Simulation summary

r²SCAN+rVV10 run on tetragonal Ag2HgSiTe4 (I-42m) finished: principal EFG component V_zz at the Si site = -0.078 ×10²¹ V/m²
r²SCAN+rVV10 run on trigonal KThPt2Sb2 (P-3m1) finished: principal EFG component V_zz at the Th site = -3.91 ×10²¹ V/m², asymmetry parameter η of the Th EFG tensor = 0.00
r²SCAN+rVV10 run on orthorhombic Ag2HgSeCl2 (Cmc2_1) finished: principal EFG component V_zz at the Hg site = -57.3 ×10²¹ V/m², asymmetry parameter η of the Hg EFG tensor = 0.20, abs(C_Q) for Hg = 536 MHz, highest-frequency Hg NQR line = 270 MHz
r2SCAN meta-GGA run on tetragonal BaIr2In2 (I4/mmm) finished: principal EFG component V_zz at the Ir site = 5.48 ×10²¹ V/m², asymmetry parameter η of the Ir EFG tensor = 0.00